Simulation summary

Q: What does DD-PBE0 on HSE06 geometries give for arsenic substituting for nitrogen neighboring iron substituting for gallium in hexagonal GaN (charge -1, spin 2, about C1 symmetry, nucleus: Ga with 4 N at 1.94 to 1.95 Å, 4.64 Å from the atom with the most spin) (remark: the isotropic part lacks core polarization)?
A: The ⁶⁹Ga isotropic hyperfine coupling is 17.3 MHz and the ⁶⁹Ga anisotropic hyperfine parameter b (A∥ = a + 2b) is 1.04 MHz.

Q: What does r2SCAN on HSE06 geometries give for Ti on Ga's site next to interstitial H in beta-Ga2O3 in C2/m (charge +1, spin 1/2, on the Ga site with 6 O at a mean 2.00 Å, about C1 symmetry, nucleus: Ga with 4 O at 1.83 to 1.88 Å, 3.46 Å from the atom with the most spin) (remark: rough, as it's sensitive to the k-mesh; the isotropic part lacks core polarization; in a test radical the isotropic part was over 25% off the all-electron value)?
A: The ⁶⁹Ga isotropic hyperfine coupling is 22.1 MHz and the ⁶⁹Ga anisotropic hyperfine parameter b (A∥ = a + 2b) is 0.71 MHz.